Computed values

Calculations on the point defect Cu_W in trigonal W₂C (tungsten hemicarbide) (P3̄1m, no. 162) with PBEsol on r²SCAN geometries (remark: not checked against measurements) yield a solution energy of Cu relative to bulk Cu and bulk W of 1.30 eV.
Calculations on an antiparallel bilayer of HfS2 on H-MoTe2 sliding from AbA BaC to AbA CbA stacking (bottom-up stacking notation, uppercase anions, strained into a commensurate 1×1 cell) with optB86b-vdW (remark: not checked against measurements) yield an a-axis lattice constant of 3.563 Å.
Calculations on a Ga atom (neighbours O at 1.83, 1.89, 1.95 and 2.01 Å; H at 1.82 Å; nearest metal In at 3.03 Å; 1.82 Å from the defect) at interstitial H (charge -1; as H on metal; nearest metals Ga at 1.8 Å, In at 1.9 Å, Ga at 2.8 Å, In at 3.1 Å and In at 3.3 Å) in amorphous In-Ga-Zn oxide (In:Ga:Zn = 2:2:1) with r²SCAN (remark: not checked against measurements; a learned potential made the glass; usually not the lowest form at this charge; without the cell's charged background, about 0.2 eV higher per unit of positive charge; with the core hole its sign may differ) yield a Ga 1s BE shift (initial state only) vs. mean Ga BE of the defect-free film of -0.08 eV and an initial-state contribution to the Ga 1s binding energy shift, referenced to the same atom with no defect present of -0.37 eV.
With r²SCAN+rVV10, we obtain for AlMe3 on F-terminated Si(100)-(2×1) with one F per dimer atom (molecular adsorption, coverage 0.85 nm⁻²) (remark: at best metastable, as a reacted form is lower in r2SCAN+rVV10) a deformation energy of the substrate of 0.18 eV, an E_def(adsorbate) of 0.07 eV, an adsorbate-surface interaction energy E_int at the adsorbed geometry of -0.88 eV and a nonlocal vdW term of the adsorption energy of -0.38 eV.
Calculations on an Cu atom dissolved interstitially in amorphous GeO₂ (q = +2 e, Fermi level in mid-gap, arithmetic mean over the global-minimum sites of the cells) with r²SCAN (remark: not checked against measurements; a learned potential made the glass) yield a heat of solution relative to bulk Cu of 1.17 eV and a solution energy relative to a free Cu atom of -2.73 eV.
Calculations on an inhibitor layer of benzaldehyde (bound by benzaldehyde → C7H5O* + ½ H2) on clean W(110) (lateral cell area: 1.48 nm²) with r²SCAN+rVV10 (remark: this method missed its lab check on layers' densities and losses) yield a coverage-dependent reaction energy per added molecule (0 to 0.7 molecules per nm²) of -4.11 eV, a coverage-dependent reaction energy per added molecule (0.7 to 1.3 molecules per nm²) of -4.24 eV, a coverage-dependent reaction energy per added molecule (1.3 to 2 molecules per nm²) of -3.46 eV and a coverage-dependent reaction energy per added molecule (2 to 2.7 molecules per nm²) of -1.49 eV.
Calculations on triethylaluminium adsorbed on a full inhibitor layer of (dimethylamino)trimethylsilane (bound by SiMe3(NMe2) → SiC5H14N* + ½ H2; 1.9 per nm²) on clean Ru(0001) (1.57 nm² supercell, gas pressure 10 Pa) with transition-state theory on rev-vdW-DF2//r²SCAN+rVV10 (remark: not checked against measurements; the inhibitors move aside, over an unknown barrier; with estimated vibrations) yield a log10 of the equilibrium fractional coverage of the molecular (non-dissociated) precursor state at 250 °C, ignoring its reactions of -8.2.
With ωB97X-D3(BJ), we obtain for gaseous RuI3⁺ (quintet, cation of: ruthenium triiodide) (remark: a ground state's spin is unsure) a minimum Ru–I distance between central atom and ligand of 2.422 Å, a longest Ru(center)–I(ligand) distance of 2.459 Å, a smallest I–Ru–I bond angle of 107 ° and a widest I–Ru–I angle of 146 °.
Calculations on Er on Al's site in alpha-Al2O3 (R-3c) with DD-RSH-CAM (remark: the carriers may be the host's own) yield a ZPL position for electron capture by a center of charge +1 of 8.24 eV, a lattice reorganization energy λ (e⁻ capture, initial q = +1) of 1.85 eV, a ⟨ħω⟩ (e⁻ capture, initial q = +1) of 76 meV, a lower bound to the Huang-Rhys S factor for electron capture at a centre in charge state +1 of 24.4, a classical activation energy for non-radiative electron capture by a centre of charge +1 of 5.51 eV and a vertical emission energy for radiative electron capture by the +1 state of 6.39 eV.
With r²SCAN, we obtain for the Hᵢ-Al_Ti complex in anatase titanium(IV) oxide (charge state 0) a Bader partial charge q on one oxygen atom lying 2.9 Å from the defect center of -1.27 e, a Bader partial charge q on one titanium atom lying 3.1 Å from the defect center of 2.31 e, a q_Bader(O) averaged over 2 atoms 3.2 Å from the defect center of -1.18 e, a q_Bader(O) averaged over 2 atoms 3.3 Å from the defect center of -1.17 e, a Bader partial charge q on one oxygen atom lying 3.5 Å from the defect center of -1.17 e and a Bader partial charge q on one titanium atom lying 3.6 Å from the defect center of 2.33 e.
Calculations on NH₃ adsorbed on the Mo(110) surface precovered with 2.9 × 10^14 (CH₃)₃CN/cm² (simulation cell of 1.75 nm² in the surface plane) with rev-vdW-DF2 (remark: this method missed its lab check on clean surfaces) yield an adsorption energy E_ads (negative = bound) of -0.81 eV.
With binary-encounter-Bethe (BEB) theory on Hartree-Fock orbitals with an ωB97M-V threshold, we obtain for gaseous OsO3F2 (name: difluorotrioxoosmium) (remark: not checked against measurements; its ionization threshold is unsure; Hartree-Fock's electronic state may differ from DFT's) a k_ion (Maxwellian electrons, kBT = 2 eV) of 1.8e-17 m³/s, a k_ion (Maxwellian electrons, kBT = 3 eV) of 3.1e-16 m³/s, a k_ion (Maxwellian electrons, kBT = 5 eV) of 3.8e-15 m³/s and a k_ion (Maxwellian electrons, kBT = 10 eV) of 3.3e-14 m³/s.
Calculations on wurtzite AlN with a proton bonded to N at its 180° (213̄0) domain wall (IDB*-type boundary kinked every 2½ cells, advancing by displacement of its kinks, defect in the +1 charge state, 82 Å² of wall per defect) with HSE06 on r²SCAN+rVV10 geometries (remark: not checked against measurements) yield an Eb of the pristine domain wall (same wall area) of 1.011 eV.
With r²SCAN, we obtain for the Oᵢ-Hᵢ complex in zinc-blende Si₀.₅Ge₀.₅ (an ordered alloy, charge -1, Cs symmetry, atom: the defect's O, with 1 Si and 1 Ge as neighbours) an on-site IFC along the stiffest principal axis (rest of the lattice fixed) of 36.9 eV/Å², a second-largest eigenvalue of the single-atom Hessian (all other atoms frozen) of 13.6 eV/Å² and a minimum principal value of the onsite force-constant tensor Φii (all other atoms clamped) of 1.42 eV/Å².
Calculations on the reaction GaH(OH)₂(g) + e⁻ → GaH(OH)⁺(g) + OH(g) + 2e⁻ with r²SCAN-D4//ωB97X-D3(BJ) (remark: not checked against measurements) yield a 0 K thermochemical limit for the reaction of 11.72 eV.
Calculations on the dissociation of adsorbed NH into adsorbed H and N on Rh(111) with 4.0 preadsorbed C atoms per nm² (simulation cell of 1.01 nm² in the surface plane) with harmonic transition-state theory on rev-vdW-DF2 (remark: this method missed its lab check on clean surfaces' barriers; the layer rearranges into a higher form than its reference, and a lower one may exist) yield a decadic logarithm of the forward rate coefficient in s⁻¹ at 200 °C of 2.0, a decadic logarithm of the forward rate coefficient in s⁻¹ at 300 °C of 4.0 and a decadic logarithm of the forward rate coefficient in s⁻¹ at 400 °C of 5.4.
With r²SCAN+rVV10, we obtain for the reaction O-H* + Hf(MeCp)2Me2 → O-Hf(MeCp)2Me* + CH4 (Hf(MeCp)2Me2 = dimethylbis(methylcyclopentadienyl)hafnium) at a full inhibitor layer of aniline (bound by aniline + OH* → C6H6N* + H2O; 4.2 per nm²) on amorphous HfO₂ with 6.7×10¹⁴ OH/cm² (lateral cell area: 1.19 nm²) (remark: not checked against measurements; from a constrained structure, not a true saddle; one patch of a glass that a learned potential made) a ΔETS (vs. separated reactants) of 4.38 eV and a transition-state destabilization by the inhibitor (positive if raised), inhibited minus uninhibited surface at their respective best sites of 4.90 eV.
With HSE, we obtain for O_i in a-Ga-Zn-O (Ga:Zn = 1:1) (site forming a peroxide in charge state 0, one O bonded to Ga (1.91 Å) and Zn (2.00 Å), the other to Ga (1.89 Å) and Zn (2.32 Å)) (remark: a learned potential made the glass; not checked against measurements, and a related check on crystals missed; one site in one model) a (0/2−) transition level above the valence band of 1.44 eV.
Calculations on V_N near the interfaces of Si₃N₄ on polar-terminated GaN (1.5 Å deep in a-Si₃N₄ on Ga-face GaN (0001), interface 1, 1 Ga + 2 Si neighbours) with HSE (remark: one site in one model; the defect moves or rebonds away from this site; this method missed its lab check; includes rebonding) yield a ΔQ = (Σ mi ΔR_i²)^½ between charge states +1 and -1 of 5.8 amu^½ Å.
Calculations on an In atom (bonded to 5 O at 2.03 to 2.19 Å) in a-InGaO (In:Ga = 2:1) (quenched sample no. 2, free of defects) with LAK on r²SCAN geometries (remark: such values missed their lab check, which had only other elements; a learned potential made the glass) yield a ¹¹⁵In quadrupole coupling C_Q (eQV_zz/h) of 158 MHz.
With LAK on r²SCAN geometries, we obtain for an O atom (bonded to 1 In, 1 Ga and 1 Zn; 3.66 Å from the defect) at an O vacancy (charge 0; the missing O was bonded to 1 Ga and 2 Zn; nearest metals Ga at 1.4 Å, Zn at 1.8 Å, Ga at 2.9 Å, Zn at 3.1 Å and Ga at 3.8 Å) in a-InGaZnO₄ at a low density of 5.53 g/cm³ (remark: such values missed their lab check; a learned potential made the glass) a ¹⁷O C_Q of 3.72 MHz.
Calculations on CH₄ adsorbed on the (110) facet of tetragonal-phase MoSi₂ terminated by molybdenum and silicon with rev-vdW-DF2 yield a length of the longest C-H bond within the adsorbed species of 1.12 Å.
With ωB97M-V//r²SCAN+rVV10, we obtain for the reaction Zn* + 2 F* + 2 SiI4(g) → Zn vacancy + ZnI2(g) + 2 SiFI3(g) at a top Zn atom (originally bonded to 5 F) on (110)-oriented ZnF₂ surface (lateral cell area of 1.65 nm²) (remark: r2SCAN+rVV10 missed its lab check on which materials etch) an energy of the overall reaction per atom removed of 0.82 eV.
With RPBE//rev-vdW-DF2, we obtain for *HCN → *CH + *N on C54-TiSi₂(111) (Si-terminated) a forward barrier Ea,fwd, referenced to the adsorbed reactant of 1.07 eV and an apparent activation energy relative to the gas-phase reactant of 0.32 eV.